Within DFT-PBEsol, a neutral Ta vacancy in ZrTa3C4 (space group Pm-3m) (32-atom cell, from the pure elements) is found to have a formation energy of 5.15 eV. Within DFT-PBEsol, a neutral Mg vacancy in MgZn3O4 (space group Pm-3m) (32-atom cell, from the pure elements) is found to have a formation energy of 7.10 eV. Within DFT-r2SCAN, neutral O in an interstitial position in TaNbCN (space group R3m) (28-atom supercell, referenced to the pure elements) (remark: doubtful: it includes the strain energy of another functional's geometry) is found to have a formation energy of 1.61 eV. A neutral Se monovacancy (next to 3 Ga) in ordered In0.5Ga0.5Se (space group P-6m2) (32-atom supercell, referenced to the pure elements) was studied in PET-OMat-S+D3(BJ) (machine-learned potential), where its formation energy equals 3.05 eV. Within DFT-PBEsol, neutral antisite P on the Al sublattice (next to 4 As) in Al3InPAs3 (space group Amm2) (32-atom supercell, referenced to the pure elements) is found to have a formation energy of 2.55 eV. A neutral Fe monovacancy in BaFe2Al9 (space group P6/mmm) (24-atom supercell, referenced to the pure elements) was studied in DFT-PBE (remark: doubtful: it includes the strain energy of another functional's geometry), where its formation energy equals 1.45 eV. Within DFT-PBEsol, a neutral Al monovacancy (site 1 of 2) in Al2TaNbO8 (space group Cm) (36-atom supercell, referenced to the pure elements) is found to have a formation energy of 13.13 eV. Within revPBE, a neutral O interstitial in CaF2 (space group Fm-3m) (24-atom cell, Ca-rich) is found to have a formation energy of 3.43 eV. Within DFT (LDA), a neutral O monovacancy (next to 2 Ga and 1 Sc) in ScGa3O6 (space group Cm) (30-atom supercell, referenced to the pure elements) (remark: doubtful: it includes the strain energy of another functional's geometry) is found to have a formation energy of 5.39 eV. Within AM05, a neutral Al monovacancy (next to 8 Al, 3 Ti and 1 W) in TiWAl6 (space group C2/m) (24-atom supercell, referenced to the pure elements) (remark: doubtful: it includes the strain energy of another functional's geometry) is found to have a formation energy of 2.48 eV. A neutral N vacancy (next to 3 Al, 2 In and 1 Sc) in ScInAl2N4 (space group P2/m) (32-atom cell, from the pure elements) was studied in PET-OMat-S (machine-learned potential), where its formation energy equals 2.20 eV. Neutral antisite Al on the In sublattice in Zr4InAlN2 (space group P-6m2) (referenced to the elemental phases, 32 atoms per supercell, biaxial ε_∥ = -2% in (0001)) was studied in DFT-PBEsol, where its formation energy equals 0.04 eV. Within DFT-PBEsol, a neutral S monovacancy (site 2 of 2) in ordered SnS1.5Te0.5 (space group Ima2) (24-atom supercell, referenced to the pure elements) is found to have a formation energy of 1.33 eV. Within PET-OMAD-S (machine-learned potential), a neutral In monovacancy (site 3 of 4) in In4GaAlAs6 (space group P1) (24-atom supercell, referenced to the pure elements) is found to have a formation energy of 3.12 eV. A neutral Ti interstitial in TiSiC2 (space group P3m1) (36-atom supercell, referenced to the pure elements) was studied in RPBE (remark: doubtful: it includes the strain energy of another functional's geometry), where its formation energy equals 2.76 eV. A neutral Se monovacancy (site 2 of 3) in ordered MoS0.5Se1.5 (space group P3m1) (24-atom supercell, referenced to the pure elements) was studied in MACE-MPA-0+D3(BJ) (machine-learned potential), where its formation energy equals 2.83 eV.